Computed values

crystal & space group & case & theory & remark & result \\
\hline
monoclinic ordered Tl$_2$S$_{0.5}$Se$_{0.5}$ & C2/m & (010)-oriented surface, 6.5 Å thin film & DFT-r2SCAN & - & mean distance to the nearest neighbour 2.867 Å; distance between the film's outermost nuclei 4.266 Å; shortest distance between two atoms 2.784 Å \\
tetragonal WMoCr & P4/nmm & (100)-oriented surface, 7.6 Å thin film & DFT-r2SCAN & - & mean distance to the nearest neighbour 2.508 Å; distance between the film's outermost nuclei 6.031 Å; shortest distance between two atoms 2.342 Å \\
MnAl$_2$Ge & - & slab cut parallel to the (001) plane, slab thickness of about 8 Å, indexed in the ordered cell, Al atoms nearest the surface replaced with Tl & DFT-PBEsol & - & mean distance to the nearest neighbour 2.605 Å; height between the outermost atoms 8.555 Å; distance from a replaced site to the nearest atom of the rest of the film 3.086 Å \\
Fe7Co & Fmmm & (110) surface, 9.9 Å film & DFT-PBEsol & doubtful & mean distance to the nearest neighbour 2.393 Å; distance between the film's outermost nuclei 8.053 Å; shortest distance between two atoms 2.384 Å \\
trigonal Sc$_2$Ir$_3$Zn & P-3m1 & (11-20)-oriented surface, 13.3 Å thin film & DFT-r2SCAN & - & mean distance to the nearest neighbour 2.644 Å; distance between the film's outermost nuclei 11.29 Å; shortest distance between two atoms 2.539 Å \\
hexagonal MgLaCu & P-62m & (10-10)-oriented surface, 19.8 Å thin film & DFT-r2SCAN & - & mean distance to the nearest neighbour 2.884 Å; distance between the film's outermost nuclei 18.91 Å; shortest distance between two atoms 2.686 Å \\
V$_5$W$_4$Ru & - & slab cut parallel to the (101) plane, around 9 Å thick, {510} surface in the parent cubic setting, substitutional Nb on the outermost V sites & DFT-PBEsol & - & mean distance to the nearest neighbour 2.560 Å; height between the outermost atoms 8.344 Å; distance from a replaced site to the nearest atom of the rest of the film 2.546 Å \\
Rb2YScS4 & P-3m1 & (11-20) surface, 9.8 Å film & DFT-HSE06 & - & mean distance to the nearest neighbour 2.736 Å; distance between the film's outermost nuclei 9.079 Å; shortest distance between two atoms 2.436 Å \\
hexagonal TaCo$_3$ & P6$_3$/mmc & (0001)-oriented surface, 8.2 Å thin film & DFT-PBEsol & - & mean distance to the nearest neighbour 2.474 Å; distance between the film's outermost nuclei 6.154 Å; shortest distance between two atoms 2.449 Å \\
orthorhombic ordered In$_{0.6}$Ga$_{0.4}$P & Imm2 & (010)-oriented surface, 10.1 Å thin film & DFT-HSE06 & - & mean distance to the nearest neighbour 2.428 Å; distance between the film's outermost nuclei 8.276 Å; shortest distance between two atoms 2.378 Å \\
Ir5CoAl4 & - & (110) film, about 8 Å thick, with Cu for the outermost Co & DFT-PBEsol & - & mean distance to the nearest neighbour 2.525 Å; height between the outermost atoms 6.630 Å; distance from a replaced site to the nearest atom of the rest of the film 2.587 Å \\
Ca3FeN3 & Cmcm & (001) surface, 12.4 Å film & DFT-r2SCAN & - & mean distance to the nearest neighbour 2.037 Å; distance between the film's outermost nuclei 10.01 Å; shortest distance between two atoms 1.758 Å \\
Ti2Co2Pd & P4/mbm & (100) surface, 10.1 Å film & DFT-r2SCAN & - & mean distance to the nearest neighbour 2.451 Å; distance between the film's outermost nuclei 8.610 Å; shortest distance between two atoms 2.321 Å \\
rhombohedral Co$_2$AuSn$_4$ & R-3m & (0001)-oriented surface, 9.0 Å thin film & DFT-r2SCAN & - & mean distance to the nearest neighbour 2.599 Å; distance between the film's outermost nuclei 7.149 Å; shortest distance between two atoms 2.573 Å \\
tetragonal LaZnNiGe$_2$ & I-4m2 & (100)-oriented surface, 6.2 Å thin film & DFT-r2SCAN & - & mean distance to the nearest neighbour 2.557 Å; distance between the film's outermost nuclei 4.837 Å; shortest distance between two atoms 2.340 Å \\
tetragonal MgBeSe$_2$ & I-42d & (110)-oriented surface, 8.0 Å thin film & DFT-HSE06 & - & mean distance to the nearest neighbour 2.268 Å; distance between the film's outermost nuclei 6.520 Å; shortest distance between two atoms 2.136 Å \\